Simulation summary

According to DFT-LDA, wurtzite AlN with Nd on 16.7% of the cation sites (stress-free, one quasi-random Al40Nd8N48 cell, lowest unconstrained path found for polarization reversal in 48 formula units) (remark: not checked against measurements; the saddle is unconfirmed) has a switching barrier of 72.5 meV per formula unit. According to DFT (r2SCAN), wurtzite AlN with 8.33% Nd on the cation sublattice (stress-free, one quasi-random Al44Nd4N48 cell, uniform polarization reversal through the layered hexagonal structure) (remark: not checked against measurements) has a switching barrier of 269.0 meV per formula unit, an energy of the reversed state relative to the start, with the dopants left in place of 1.0 meV per formula unit and a spontaneous polarization (half the charge switched along c) of 127.1 μC/cm². At the HSE06 on r2SCAN+rVV10 geometries level, polar orthorhombic (Pca21) Hf0.5Zr0.5O2 with Y on 6.25% of the cation sites, Gd on 6.25% of the cation sites and compensating vacancies on 3.12% of the O sites (stress-free, one quasi-random Hf14Zr14Y2Gd2O62 cell, lowest unconstrained path found for polarization reversal in 32 formula units) (remark: not checked against measurements) shows a switching barrier of 71.4 meV per formula unit. According to DFT (r2SCAN), germanium-doped Hf0.5Zr0.5O2 in the polar Pca2_1 phase, Ge on 9.38% of cation sites (stress-free, one quasi-random Zr15Hf14Ge3O64 cell, uniform polarization reversal with the polar and spacer layers swapping roles) (remark: not checked against measurements; another path to the same state is lower) has a switching barrier of 18.0 meV per formula unit. According to DFT (r2SCAN), polar orthorhombic (Pca2_1) HfO2, La on 6.25% of cation sites, Y on 6.25% of cation sites, compensating O vacancies on 3.12% of O sites (stress-free, one quasi-random Hf28La2Y2O62 cell, lowest unconstrained path found for polarization reversal in 32 formula units) (remark: not checked against measurements) has a switching barrier of 10.3 meV per formula unit. At the DFT (r2SCAN) level, titanium-doped Hf0.5Zr0.5O2 in the polar Pca2_1 phase, Ti on 6.25% of cation sites ((111) film at +1% biaxial strain, one quasi-random Hf15Zr15Ti2O64 cell, uniform polarization reversal with the polar and spacer layers swapping roles) (remark: not checked against measurements; another path to the same state is lower) shows a switching barrier of 39.9 meV per formula unit. At the DFT (r2SCAN) level, polar orthorhombic (space group No. 29) HfO2 with Si on 6.25% of cation sites and uncompensated V_O on 3.12% of the O sublattice (stress-free, one quasi-random Hf30Si2O62 cell, uniform polarization reversal through the tetragonal structure) (remark: not checked against measurements; the tetragonal structure is distorted) shows a switching barrier of 58.1 meV per formula unit, an energy of the reversed state relative to the start, with the dopants left in place of 43.6 meV per formula unit and a spontaneous polarization (half the charge switched along c) of 44.2 μC/cm². According to DFT-LDA, wurtzite Al0.75Sc0.25N with 16.7% Y on the cation sublattice ((0001) film at -3% biaxial strain, one quasi-random Al28Sc12Y8N48 cell, lowest unconstrained path found for polarization reversal in 48 formula units) (remark: not checked against measurements) has a switching barrier of 54.7 meV per formula unit. According to HSE06 on r2SCAN+rVV10 geometries, polar orthorhombic (Pca2_1) Hf0.5Zr0.5O2, Gd on 6.25% of cation sites, Sc on 6.25% of cation sites, compensating O vacancies on 3.12% of O sites (stress-free, one quasi-random Hf14Zr14Gd2Sc2O62 cell, uniform polarization reversal with oxygen crossing the cation planes, through Pbcm) (remark: not checked against measurements; the polar phase is strongly distorted) has a switching barrier of 178.0 meV per formula unit. According to r2SCAN+rVV10, polar orthorhombic (Pca21) ZrO2 with Y on 12.5% of the cation sites and Mo on 6.25% of the cation sites (stress-free, one quasi-random Zr26Y4Mo2O64 cell, uniform polarization reversal with the polar and spacer layers swapping roles) (remark: not checked against measurements) has a switching barrier of 17.1 meV per formula unit, an energy of the reversed state relative to the start, with the dopants left in place of 5.2 meV per formula unit and a spontaneous polarization (half the charge switched along c) of 46.7 μC/cm². At the DFT-LDA level, polar orthorhombic (Pca21) HfO2 with Y on 6.25% of the cation sites and Nb on 6.25% of the cation sites (stress-free, one quasi-random Hf28Y2Nb2O64 cell, uniform polarization reversal with the polar and spacer layers swapping roles) (remark: not checked against measurements; another path to the same state is lower) shows a switching barrier of 125.9 meV per formula unit. At the DFT (r2SCAN) level, wurtzite GaN with 16.7% Sc on the cation sublattice ((0001) film at 0% biaxial strain, one quasi-random Ga40Sc8N48 cell, lowest unconstrained path found for polarization reversal in 48 formula units) (remark: not checked against measurements) shows a switching barrier of 98.9 meV per formula unit. According to DFT-LDA, Ge-doped o-ZrO2 (Pca2₁) at 12.5% of the cation sites, with the dopants layered in successive adjacent cation planes perpendicular to a (stress-free, Zr28Ge4O64 cell, uniform polarization reversal with oxygen crossing the cation planes, through Pbcm) (remark: not checked against measurements) has a switching barrier of 154.2 meV per formula unit, an energy of the reversed state relative to the start, with the dopants left in place of 3.2 meV per formula unit and a spontaneous polarization (half the charge switched along c) of 83.4 μC/cm². According to DFT-LDA, wurtzite GaN in which Mg replaces 12.5% of the cations and 4.17% of the N sites are left vacant for charge compensation (stress-free, one quasi-random Ga42Mg6N46 cell, lowest unconstrained path found for polarization reversal in 48 formula units) (remark: not checked against measurements) has a switching barrier of 95.5 meV per formula unit. At the HSE06 on r2SCAN+rVV10 geometries level, polar orthorhombic (Pca21) Hf0.5Zr0.5O2 with Gd on 6.25% of the cation sites and F on 3.12% of the anion sites (stress-free, one quasi-random Hf15Zr15Gd2O62F2 cell, lowest unconstrained path found for polarization reversal in 32 formula units) (remark: not checked against measurements) shows a switching barrier of 57.4 meV per formula unit. According to DFT (r2SCAN), polar orthorhombic (Pca21) HfO2 with In on 12.5% of the cation sites and Ta on 12.5% of the cation sites (stress-free, one quasi-random Hf24In4Ta4O64 cell, lowest unconstrained path found for polarization reversal in 32 formula units) (remark: not checked against measurements; the saddle is unconfirmed) has a switching barrier of 27.5 meV per formula unit.